First-principles data

GGA-PBE predicts that Ta₄SiC₃ [Pm-3m] has a bulk modulus of 258 GPa.